First-principles data

Mn interstitial in a-Al2O3, EF at midgap / r2SCAN meta-GGA (remark: not checked against measurements; a learned potential made the glass) / most stable charge state 2 e
an extra Ge atom in amorphous Si2N2O, Fermi level at mid-gap / DD-PBE0 on r2SCAN geometries (remark: not checked against measurements; a learned potential made the glass; no lower charge was tried; the guest binds to a flaw of the glass in some cells) / most stable charge state 0.00 e
an extra In atom in amorphous CaMgSi2O6, Fermi level at mid-gap / HSE06 on r2SCAN geometries (remark: not checked against measurements; a learned potential made the glass) / most stable charge state 1 e
Co interstitial in a-Y2Si2O7, EF at midgap / HSE06 on r2SCAN geometries (remark: not checked against measurements; a learned potential made the glass) / most stable charge state 2 e